rVV10 predicts that a 2D form of IrSnS$_{4}$ in C2/m, No. 12 (4 layers) has a workfunction of 6.3 eV.

MACE-MPA-0 (machine-learned potential) predicts that ordered Mg$_{0.5}$Hg$_{0.5}$S in Cm, No. 8 has a polycrystalline shear modulus in the Voigt-Reuss-Hill approximation of 17.07 GPa, a Hill Young's modulus E$_{H}$ of 46.12 GPa, a Voigt-Reuss-Hill Poisson ratio ν$_{VRH}$ of 0.351, a polycrystalline longitudinal sound velocity of 3.947 km/s, a v$_{t}$ (polycrystal) of 1.890 km/s and a Debye temperature from elastic wave velocities of 216.1 K.

N12 predicts that neutral v$_\text{Se}$ (next to 4 Co) in Co$_{5}$NiSe$_{8}$ in I$\bar{4}$m2, No. 119 (28-atom cell) has an electronic density of states near the Fermi level (within about 0.4 eV) of 0.696 states/eV per atom, a spin polarization near E$_{F}$ of -9.90 %, a total magnetic moment per cell of 2.879 μ_B and a largest atomic spin magnetic moment of 1.428 μ_B.

DFT (PBEsol) gives the SrRuNiSi$_{2}$ (100) surface in I$\bar{4}$m2, No. 119 (4.0 Å film) an electronic density of states near the Fermi level (within about 0.2 eV) of 0.753 states/eV per atom.

r2SCAN meta-GGA predicts that Se$_\text{Li}$ in lithium niobite (LiNbO$_{2}$) (1 in 8) has a theoretical largest energy gap near the Fermi level of 0.944 eV and a theoretical electronic gap between occupied and empty levels of 0.000 eV.

GAM gives LaCrS$_{3}$ in Pnma, No. 62 a theoretical band gap of 0.4 eV.

PBEsol+DMFT gives the Fe$_{4}$ZnGa (110) surface in C2/m, No. 12 (3.5 Å film) a largest local d moment surviving at long times in the paramagnet of 2.400 μ_B and a max. instantaneous d moment of 2.653 μ_B.

HSE06 hybrid DFT predicts that the PtNi$_{2}$Cu$_{3}$ (11$\bar{2}$0) surface in P$\bar{6}$m2, No. 187 (7.7 Å film) has a theoretical band gap of 0.0 eV.